compound, symmetry, functional, density of states at the Fermi level [per eV per atom]
Pt6Bi2As, C2/m, r2SCAN, 0.66
Ru2CrGa, Fm-3m, r2SCAN, 1.47
monoclinic Sr3Hf2ZrAs6, #12, r2SCAN, 0.10
monoclinic TiPt8Zn2, #12, r2SCAN, 0.89
monoclinic Pd4AgAu3, #10, r2SCAN, 0.53
monoclinic Y2Zr3Ga4, #14, r2SCAN, 0.55
monoclinic Pd8AlP2, #12, r2SCAN, 0.32
orthorhombic La2MnGe3, #69, r2SCAN, 0.44
Co2IrGa3, P4/mmm, r2SCAN, 0.25
orthorhombic CaAlB14, #74, r2SCAN, 0.073
monoclinic Y3Se2S2, #12, r2SCAN+rVV10, 0.29
tetragonal Ta5Nb4V, #123, r2SCAN, 1.22
Sc2TiPd3, Cmmm, r2SCAN, 0.69
orthorhombic MnFe2Sn3, #65, r2SCAN, 0.62
monoclinic Co6Zn5Ge, #10, r2SCAN, 0.29
tetragonal YMnCoC2, #119, r2SCAN, 0.45